Computed values

## D019 Fe3Ge (space group P63/mmc)
r2SCAN meta-GGA results
formation energy: 0.0 eV per atom

## IrCuIn4 (space group Fmmm), neutral In-on-Ir antisite, 24-atom cell, from the pure elements
r2SCAN meta-GGA results
remark: doubtful
formation energy: 1.4 eV

## Ni3PdFe (space group P-1)
PET-OMat-S (machine-learned potential) results
lowest optical phonon at the zone centre (negative if imaginary): 116.7 cm⁻¹

## ordered Mg0.5Cd0.5S0.5Te0.5 (space group Pmm2), neutral S_Te, periodic cell with 32 atoms
DSH results
calculated widest gap near the Fermi level: 2.405 eV
calculated gap between filled and empty levels: 2.405 eV

## InCu (space group P63/mmc), neutral Cu_In, periodic cell with 24 atoms
optB88-vdW results
density of states within about 0.4 eV of the Fermi level: 0.348 states/eV per atom

## Zn4CdMgS6 (space group P3m1), neutral V_S (site 4 of 6), 36-atom supercell, referenced to the pure elements
DFT (PBEsol) results
formation energy: 3.9 eV

## InAg2Sc (space group Fm-3m), Au_Ag, sublattice concentration 1/16
HSE06 hybrid DFT results
density of states within about 0.4 eV of the Fermi level: 0.313 states/eV per atom

## InCdZnNaS4 (space group Cm)
MACE-MPA-0 (machine-learned potential) results
transverse speed of sound in a polycrystal: 1.902 km/s
elastic Debye temperature: 217.7 K

## SnSrTeO6 (space group P312)
SCAN results
hole mass (harmonic mean over directions): 4.248 m_e

## SnAu8 (100) surface (space group I4/mmm), d_slab = 8.8 Å
DFT (PBEsol) results
work function: 5.1 eV

## TiNb2N3 (space group P-6m2)
r2SCAN meta-GGA results
lattice constant a: 2.936 Å
lattice constant c: 8.425 Å
density: 7.279 g/cm³
mean distance to the nearest neighbour: 2.193 Å
shortest distance between two atoms: 2.175 Å

## GaInCuAgSe4 (space group I-4), Hg_In, sublattice concentration 1/4
DFT-LDA results
remark: doubtful: it includes the strain energy of another functional's geometry
substitution energy: 1.1 eV

## LaO2 (space group Amm2)
HSE06 hybrid DFT results
volume: 15 Å³ per atom

## Al3CrLa2 (space group P63/mmc)
PBEsol+SOC results
magnetic moment: 0.5 μB per atom

## Ir2Mo (001) surface (space group I41/amd), d_slab = 17.3 Å
vdW-DF-cx results
work function: 4.8 eV

## La5BaS8 (space group I-4), neutral Ba_La (site 1 of 2), periodic cell with 28 atoms
r2SCAN+D4 results
density of states within about 0.4 eV of the Fermi level: 0.542 states/eV per atom

## NiPt2Fe (space group P4/mmm)
DFT (PBEsol) results
density of states within about 0.4 eV of the Fermi level: 0.944 states/eV per atom
spin polarisation near the Fermi level: -51.61 %
largest spin moment on one atom: 3.179 μB

## SnPtMg2 (0001) surface (space group P63/mmc), d_slab = 8.4 Å
r2SCAN meta-GGA results
work function: 2.6 eV

## Ag2S3 (space group Fdd2)
DFT (PBEsol) results
volume: 22 Å³ per atom

## TiCuGe (space group Pnma), As_Ge, doped with 25% arsenic
DFT (PBEsol) results
density of states within about 0.4 eV of the Fermi level: 0.640 states/eV per atom

## Ni4PdPt4Fe3 (space group Pm), neutral Pt_Ni (next to 4 Fe, 2 Ni, 2 Pd and 4 Pt), periodic cell with 24 atoms
DFT (PBEsol) results
density of states within about 0.4 eV of the Fermi level: 0.986 states/eV per atom
spin polarisation near the Fermi level: -51.17 %
net spin moment of the cell: 27.39 μB
largest spin moment on one atom: 3.106 μB

## WNbSi3C5 (space group P3m1), P_C (site 4 of 5), sublattice concentration 1/20
rMS-RPBEl results
density of states within about 0.4 eV of the Fermi level: 0.336 states/eV per atom

## BiBaK, slab cut parallel to the (11-20) plane, with a thickness of about 12 Å
r2SCAN meta-GGA results
electron affinity: 2.3 eV

## ordered AlAs0.5Sb0.5 (space group Cm), neutral V_Al (next to 2 Al, 4 As and 2 Sb), 32-atom supercell, referenced to the pure elements
OFR2 results
remark: doubtful: it includes the strain energy of another functional's geometry
formation energy: 0.9 eV

## IrHf4As (space group P4/mcc), Ga_As, sublattice concentration 1/4
r2SCAN meta-GGA results
lattice constant a: 6.499 Å
lattice constant c: 5.549 Å
mean distance from the doped site to its 10 nearest neighbours: 2.817 Å
change in volume per atom: 0.291 %

## ordered AgInTe0.5Se1.5 (space group C2)
r2SCAN meta-GGA results
transverse speed of sound in a polycrystal: 1.556 km/s
elastic Debye temperature: 169.0 K

## Ni3Pt3Co (space group Imm2)
DFT (PBEsol) results
formation energy: 0.0 eV per atom

## Ga2ZnY3 (110) surface (space group P4/mmm), d_slab = 7.4 Å
HSE12s results
calculated band gap: 0.0 eV

## wurtz-stannite Cu2MgSiSe4, Ge_Si, sublattice concentration 1/4
HSE06 hybrid DFT results
calculated widest gap near the Fermi level: 1.851 eV
calculated gap between filled and empty levels: 1.851 eV

## ordered Sn0.375Ge0.625S0.375Te0.625 (space group Pm)
N12 results
calculated widest gap near the Fermi level: 0.422 eV
calculated gap between filled and empty levels: 0.422 eV

## CdZn6Se3Te4 (space group R3m), neutral Te vacancy (site 4 of 4), 42-atom cell, from the pure elements
r2SCAN meta-GGA results
formation energy: 3.4 eV

## ScNbC2 (space group P63/mmc), (11-20) surface, 4.8 Å film
HSE06 hybrid DFT results
remark: doubtful: it includes the strain energy of another functional's geometry
surface energy: 2.9 J/m²